| crystal | space group | functional | formation energy per atom [eV per atom] |
|---|---|---|---|
| GeO₆Rb₂Te | R3 | DFT-r2SCAN | -1.60 |